Computed values

DyScS$_3$ (space group Pnma)
functional: DFT-r2SCAN
r2SCAN-BTE κ$_l$ ∥ a at 300 K: 2.26 W/m-K
BTE-calculated b-direction phonon thermal conductivity κ$_{ph}$ at 300 K in r2SCAN: 2.19 W/m-K
c-axis lattice thermal conductivity at 300 K from the Boltzmann transport equation with r2SCAN: 1.97 W/m-K
κ-weighted median phonon MFP (r2SCAN, BTE, 300 K): 13.2 nm
average LTC at 300 K excluding isotope scattering, from r2SCAN Boltzmann transport calculations: 2.16 W/m-K
proportion of the scattering of heat-conducting phonons due to four-phonon processes at 300 K with the r²SCAN meta-GGA: 14.41 %

Sc3AlO6 (space group R-3)
functional: DFT-r2SCAN
r2SCAN-BTE κ$_l$ ∥ a at 300 K: 18.21 W/m-K
BTE-calculated b-direction phonon thermal conductivity κ$_{ph}$ at 300 K in r2SCAN: 18.21 W/m-K
c-axis lattice thermal conductivity at 300 K from the Boltzmann transport equation with r2SCAN: 16.07 W/m-K
κ-weighted median phonon MFP (r2SCAN, BTE, 300 K): 59.9 nm
average LTC at 300 K excluding isotope scattering, from r2SCAN Boltzmann transport calculations: 17.50 W/m-K
fractional four-phonon contribution to the inverse lifetime of heat-carrying phonons at 300 K from Boltzmann transport theory at the r2SCAN level: 2.3 %

SnP$_2$S$_6$ (space group R3)
functional: r2SCAN+rVV10
r2SCAN-BTE κ$_l$ ∥ a at 300 K: 7.57 W/m-K
BTE-calculated b-direction phonon thermal conductivity κ$_{ph}$ at 300 K in r2SCAN: 7.57 W/m-K
c-axis lattice thermal conductivity at 300 K from the Boltzmann transport equation with r2SCAN: 1.52 W/m-K
κ-weighted median phonon MFP (r2SCAN, BTE, 300 K): 75.4 nm
average LTC at 300 K excluding isotope scattering, from r2SCAN Boltzmann transport calculations: 5.62 W/m-K
fractional four-phonon contribution to the inverse lifetime of heat-carrying phonons at 300 K from Boltzmann transport theory at the r2SCAN level: 6.6 %

Sr$_2$GeSe$_4$ (space group Ama2)
functional: r2SCAN+rVV10
r2SCAN-BTE κ$_l$ ∥ a at 300 K: 0.60 W/m-K
BTE-calculated b-direction phonon thermal conductivity κ$_{ph}$ at 300 K in r2SCAN: 0.59 W/m-K
c-axis lattice thermal conductivity at 300 K from the Boltzmann transport equation with r2SCAN: 0.64 W/m-K
κ-weighted median phonon MFP (r2SCAN, BTE, 300 K): 5.9 nm
average LTC at 300 K excluding isotope scattering, from r2SCAN Boltzmann transport calculations: 0.63 W/m-K
fractional four-phonon contribution to the inverse lifetime of heat-carrying phonons at 300 K from Boltzmann transport theory at the r2SCAN level: 18.0 %

lanthanum stannate (La$_2$Sn$_2$O$_7$) (space group Fd$\bar{3}$m)
functional: DFT-r2SCAN
r2SCAN-BTE κ$_l$ ∥ a at 300 K: 7.44 W/m-K
BTE-calculated b-direction phonon thermal conductivity κ$_{ph}$ at 300 K in r2SCAN: 7.44 W/m-K
c-axis lattice thermal conductivity at 300 K from the Boltzmann transport equation with r2SCAN: 7.44 W/m-K
κ-weighted median phonon MFP (r2SCAN, BTE, 300 K): 118.1 nm
average LTC at 300 K excluding isotope scattering, from r2SCAN Boltzmann transport calculations: 7.47 W/m-K
fractional four-phonon contribution to the inverse lifetime of heat-carrying phonons at 300 K from Boltzmann transport theory at the r2SCAN level: 5.0 %

Tb2SnS5 (space group Pbam)
functional: DFT-r2SCAN
r2SCAN-BTE κ$_l$ ∥ a at 300 K: 2.61 W/m-K
BTE-calculated b-direction phonon thermal conductivity κ$_{ph}$ at 300 K in r2SCAN: 3.60 W/m-K
c-axis lattice thermal conductivity at 300 K from the Boltzmann transport equation with r2SCAN: 4.75 W/m-K
κ-weighted median phonon MFP (r2SCAN, BTE, 300 K): 29.6 nm
average LTC at 300 K excluding isotope scattering, from r2SCAN Boltzmann transport calculations: 3.68 W/m-K
fractional four-phonon contribution to the inverse lifetime of heat-carrying phonons at 300 K from Boltzmann transport theory at the r2SCAN level: 4.9 %

CuInGeSe$_4$ (space group I$\bar{4}$)
functional: r2SCAN+rVV10
r2SCAN-BTE κ$_l$ ∥ a at 300 K: 4.00 W/m-K
BTE-calculated b-direction phonon thermal conductivity κ$_{ph}$ at 300 K in r2SCAN: 4.00 W/m-K
c-axis lattice thermal conductivity at 300 K from the Boltzmann transport equation with r2SCAN: 6.16 W/m-K
κ-weighted median phonon MFP (r2SCAN, BTE, 300 K): 83.2 nm
average LTC at 300 K excluding isotope scattering, from r2SCAN Boltzmann transport calculations: 4.79 W/m-K
fractional four-phonon contribution to the inverse lifetime of heat-carrying phonons at 300 K from Boltzmann transport theory at the r2SCAN level: 13.3 %

stannite Cu$_2$ZnSiTe$_4$ (space group I$\bar{4}$2m)
functional: DFT-r2SCAN
r2SCAN-BTE κ$_l$ ∥ a at 300 K: 9.25 W/m-K
BTE-calculated b-direction phonon thermal conductivity κ$_{ph}$ at 300 K in r2SCAN: 9.25 W/m-K
c-axis lattice thermal conductivity at 300 K from the Boltzmann transport equation with r2SCAN: 7.32 W/m-K
κ-weighted median phonon MFP (r2SCAN, BTE, 300 K): 143.9 nm
average LTC at 300 K excluding isotope scattering, from r2SCAN Boltzmann transport calculations: 8.83 W/m-K
proportion of the scattering of heat-conducting phonons due to four-phonon processes at 300 K with the r²SCAN meta-GGA: 15.3 %